DFT results

DFT-PBEsol run on ScVAlAs (Pm) finished: average distance d_avg from V to the 7 nearest atoms = 2.706 angstrom